Calculated properties

With vdW-DF3-opt2, we obtain for orthorhombic bismuth molybdenum oxide (BiMoO4) (space group Pnna, No. 52) (remark: the magnetic order is undecided) a magnetic moment of 0.00 μB/atom.
Calculations on tetragonal magnesium zinc telluride (MgZnTe2) (space group P-4m2, No. 115) with HSE06 hybrid DFT yield a magnetic moment of 0.00 μB/atom.